Calculated properties

We ran dielectric-dependent PBE0 on amorphous Si0.8Zr0.2O2 on GaN (remark: a learned potential made the glass) and found that its calculated energy gap of the insulator is 8.981 eV.
When amorphous La1O1.09N0.27 on monolayer WS2 is calculated with dielectric-dependent PBE0 (remark: a learned potential made the glass; this method failed its lab check), the calculated energy gap of the insulator is 3.208 eV.
We ran dielectric-dependent PBE0 on the Tb$_2$Zr$_2$O$_7$/GaN interface (remark: a learned potential made the glass; 4f levels left out) and found that its calculated energy gap of the insulator is 5.732 eV.
When amorphous Al0.6Mg0.4O1.3 on 4H-SiC is calculated with dielectric-dependent PBE0 (remark: a learned potential made the glass), the calculated energy gap of the insulator is 6.853 eV.